Zn3Zr2 (space group P4/mbm), (1 0 0) facet, 9.7 Å thick layer by GGA-PBEsol → E_surf 1.92 J/m^2
Cu4Au (space group I4/mmm), (1 1 0) facet, 7.7 Å thick layer by EAM (force field) → E_surf 1.40 J/m^2 [experimental value: Cu0.8Au0.2 (alloy): mean surface energy = 1.16 J/m² (1123 K)]
Ti2Ag5 (space group I4/mmm), (110) surface, 4.1 Å film by HSE06 (remark: doubtful: it includes the strain energy of another functional's geometry) → E_surf 1.33 J/m^2
ordered Ga0.6Al0.4P0.2Sb0.8 (space group R3m), (11-20) facet, 6.4 Å thick layer by r²SCAN → E_surf 0.61 J/m^2
CdAg2GeS4 (space group I-42m), (1 0 0) facet, 13.9 Å thick layer by GGA-PBEsol → E_surf 0.66 J/m^2
NiAs-type BaO, (10-10) facet, 6.5 Å thick layer by HSE06 → E_surf 0.57 J/m^2
Al5CuCo (space group R3m), (11-20) facet, 7.0 Å thick layer by vdW-DF-C09 (remark: doubtful: it includes the strain energy of another functional's geometry) → E_surf 1.66 J/m^2
ordered PbSe0.5Te0.5 (space group P2/m), (1 1 0) facet, 3.8 Å thick layer by HSE06 → E_surf 0.42 J/m^2
Au3Ge2 (space group P-1), (100) surface, 4.9 Å film by BEEF-vdW (remark: doubtful: it includes the strain energy of another functional's geometry) → E_surf 0.46 J/m^2
Ti2TaGe6 (space group C222), (001) surface, 6.7 Å film by PET-OMAD-S (machine-learned potential) → E_surf 1.54 J/m^2
GaPd2Y (space group Pnma), (1 0 0) facet, 10.9 Å thick layer by r²SCAN+SOC (remark: doubtful: it includes the strain energy of another functional's geometry) → E_surf 1.58 J/m^2
GaAgV4C2 (space group P-6m2), (11-20) facet, 7.2 Å thick layer by MACE-MPA-0 (machine-learned potential) → E_surf 2.40 J/m^2
YAsSe (space group Pnma), (0 1 0) facet, 9.6 Å thick layer by WC (remark: doubtful: it includes the strain energy of another functional's geometry) → E_surf 1.28 J/m^2
GaNiPtSc (space group P-6m2), (11-20) facet, 4.1 Å thick layer by r²SCAN → E_surf 1.60 J/m^2
BiAgSr (space group R-3m), (11-20) facet, 10.0 Å thick layer by optPBE-vdW (remark: doubtful: it includes the strain energy of another functional's geometry) → E_surf 0.63 J/m^2
CdPb2Se2Te (space group Immm), (0 1 0) facet, 6.1 Å thick layer by MACE-MPA-0 (machine-learned potential) → E_surf 0.09 J/m^2
La2Sb (space group P4/nmm), (1 0 1) facet, 8.2 Å thick layer by HSE03 (remark: doubtful: it includes the strain energy of another functional's geometry) → E_surf 0.93 J/m^2
In2HfO5 (space group Cmcm), (001) surface, 16.1 Å film by vdW-DF-cx (remark: doubtful: it includes the strain energy of another functional's geometry) → E_surf 1.24 J/m^2
Ni3Co4 (space group P6_3/m), (0001) facet, 7.9 Å thick layer by r²SCAN → E_surf 2.25 J/m^2
La2Ni2Ag (space group P4/mbm), (101) surface, 11.8 Å film by r²SCAN → E_surf 1.10 J/m^2
Cr8V (space group I4/mmm), (1 0 0) facet, 17.0 Å thick layer by MACE-MPA-0 (machine-learned potential) → E_surf 3.63 J/m^2
ScAl2Si (space group I-4m2), (100) surface, 3.9 Å film by r²SCAN+D3(BJ) → E_surf 1.48 J/m^2
Bi2In3Sr2 (space group C2/m), (1 0 0) facet, 11.2 Å thick layer by LDA (remark: doubtful: it includes the strain energy of another functional's geometry) → E_surf 0.57 J/m^2
ordered Hg0.4Zn0.6Te (space group I-4m2), (1 0 0) facet, 8.8 Å thick layer by GGA-PBEsol → E_surf 0.25 J/m^2
Ti6Ta2Mo (space group P-3), (11-20) surface, 3.9 Å film by r²SCAN+SOC (remark: doubtful: it includes the strain energy of another functional's geometry) → E_surf 2.15 J/m^2
In5NAs3Sb (space group R3m), (11-20) surface, 8.4 Å film by SG4 (remark: doubtful: it includes the strain energy of another functional's geometry) → E_surf 0.29 J/m^2
α-Rb2Te (space group Pnma), (0 1 0) facet, 11.0 Å thick layer by vdW-DF3-opt2 (remark: doubtful: it includes the strain energy of another functional's geometry) → E_surf 0.27 J/m^2
Ga2NiRuCa (space group I-4m2), (1 0 0) facet, 4.1 Å thick layer by GGA-PBEsol → E_surf 1.41 J/m^2
CdMg2S2Se (space group Cmc2_1), (1 0 0) facet, 12.3 Å thick layer by LDA (remark: doubtful: it includes the strain energy of another functional's geometry) → E_surf 0.66 J/m^2
Cr3C (space group Pnma), (001) surface, 8.9 Å film by r²SCAN+rVV10 → E_surf 3.39 J/m^2
IrPt3 (space group P4/nmm), (100) surface, 6.9 Å film by PET-OMat-S (machine-learned potential) → E_surf 2.06 J/m^2
AlZr3N (space group Cmcm), (1 1 0) facet, 12.8 Å thick layer by WC (remark: doubtful: it includes the strain energy of another functional's geometry) → E_surf 2.32 J/m^2